{"compound": "NiRh2S4", "space_group": "I41/amd", "system": "Co substituting for Ni, 1 in 4", "method": "r2SCAN", "substitution energy [eV]": 0.38}
{"compound": "platinum silicide", "space_group": "I4/mcm", "system": "(100) face, 8.2 Å thick film", "method": "AM05", "electron work function [eV]": 4.40, "observed": "PtSi (Pnma): work function 5.4 eV (approximate mid-value of reported values)"}
{"compound": "C15 Co2Y", "system": "zirconium at the yttrium position (Zr_{Y}), 1-in-8 replacement", "method": "SevenNet-l3i5 (machine-learned potential)", "substitution energy [eV]": -0.28}
{"compound": "eta-CCr3Nb3", "method": "v2-sregTM", "remark": "doubtful: the average over energy may be far from the value at the Fermi level itself, and can even change the other way", "electronic density of states near the Fermi level (within about 0.4 eV) [states/eV per atom]": 0.772}